AgAlCuSc in F-43m, #216, neutral antisite silver on the aluminum sublattice, vs. pure elements, 32 atoms/cell by MS-B86bl (remark: doubtful: it includes the strain energy of another functional's geometry) -> defect formation enthalpy ΔH<sub>f</sub> 0.8 eV
AlCSc<sub>2</sub>Y in P4/mmm, #123, neutral yttrium monovacancy, vs. pure elements, 30 atoms/cell by DFT-HSE06 (remark: doubtful: it includes the strain energy of another functional's geometry) -> defect formation enthalpy ΔH<sub>f</sub> 5.0 eV